Calculated properties

With HISS, we obtain for TiTa4 (R-3m) (-3.6% biaxial strain in the (0001) plane) a calculated band gap of 0.00 eV.
With rVV10, we obtain for TiGeSn2S4Se4 (P1) (remark: doubtful: it relaxed to a cell whose proportions differ from the given one's by over 8%) a volume of 24.1 Å³ per atom.
Calculations on ZnAl2TiO6 (R3) with GGA-PBEsol yield a hole mass (harmonic mean over directions) of 1.554 m_e, a shear modulus (Hill average) of 99.27 GPa, a Young's modulus (Hill average) of 257.9 GPa, an elastic constant C11 of 393.9 GPa, an elastic constant C12 of 178.8 GPa and an elastic constant C13 of 117.1 GPa.
With BEEF-vdW, we obtain for Li2MgGa (Fm-3m) a volume of 16.7 Å³ per atom.